{"compound": "Ac3AsSe2", "space_group": "Immm, no. 71", "method": "r2SCAN", "line resistivity at 8 nm linewidth and 300 K (square cross-section, r2SCAN) [micro-ohm cm]": 34.0}
{"compound": "YZr2B6", "space_group": "P6/mmm, no. 191", "method": "r2SCAN", "energy above the lowest-energy combination of other phases [meV atom⁻¹]": 24, "crystal binding energy relative to isolated atoms [eV/atom]": 6.75, "density of states at the Fermi level [per eV per atom]": 0.17}
{"compound": "Ta2NbB2", "space_group": "Cmmm, no. 65", "system": "(100) facet", "method": "r2SCAN", "work function [eV]": 3.62}
{"compound": "Mg2CuAgSb2", "space_group": "I-4c2, no. 120", "method": "r2SCAN", "bulk modulus B [GPa]": 67}
{"compound": "ZnAlON", "space_group": "Pna21", "method": "r2SCANh, of the electrons alone, at long wavelengths", "birefringence": 0.008, "refr. index": 1.999}
{"compound": "MgBe4Se5", "space_group": "I-4, no. 82", "system": "(120) facet", "method": "r2SCAN", "IP [eV]": 6.26}
{"compound": "ScInSe2", "space_group": "R-3m", "method": "evGW0", "calculated band gap [eV]": 0.96}
{"compound": "B1 lead telluride", "method": "strained cells' stresses (r2SCAN+rVV10)", "P-wave modulus (AMSET input) [GPa]": 81}
{"compound": "ScHfZrN3", "space_group": "Imm2, no. 44", "method": "phonons alone in PBEsol, at 300 K", "electron mean free path λ (300 K) [nm]": 9.0}
{"compound": "PdBr2", "space_group": "Pnma", "method": "perturbation theory (r2SCAN)", "ε_∞ (AMSET input)": 5.0}
{"compound": "CdZnSb2", "space_group": "P21/c", "system": "temperature: 600, bands: hse06, carriers: holes, doping: 19", "method": "AMSET without the carriers' screening of phonons (r2SCAN's bands fitted to HSE06's, with spin-orbit coupling)", "μ_p at 600 K from AMSET [cm²/Vs]": 141, "AMSET hole mobility along the second-best axis at 600 K [cm²/Vs]": 88, "Fröhlich scattering fraction for holes in the impurity-free crystal at 600 K [%]": 96, "Fröhlich scattering rate for holes in the pristine material at 600 K [per ps]": 37.8, "AMSET-calculated mobility at 600 K for a hole concentration of 10¹⁹ cm⁻³ [cm²/Vs]": 125, "hole conductivity σ_p from AMSET (10¹⁹ holes/cm³, 600 K) [S/cm]": 201}
{"compound": "KCdAs", "space_group": "Pbca, no. 61", "system": "(211) facet", "method": "r2SCAN", "surface energy σ [J/m^2]": 0.33}